Computed values

compound; system; theory; remark; quadrupole coupling C_Q of ⁶⁷Zn [MHz]; field-gradient asymmetry η
amorphous InGaZnO₄ cooled from the melt at 3 K/ps; "Zn atom (neighbours O at 1.90, 1.95, 2.03 and 2.05 Å; nearest metal In at 2.97 Å; 2.39 Å from the defect) at interstitial H (charge +1; as a hydroxyl; nearest metals Zn at 2.4 Å, Zn at 2.4 Å, In at 2.5 Å, Ga at 2.6 Å and Ga at 2.9 Å)"; HSE06 on r2SCAN geometries; "such values missed their lab check; a learned potential made the glass; includes a lasting rearrangement of the glass"; -21.0; 0.34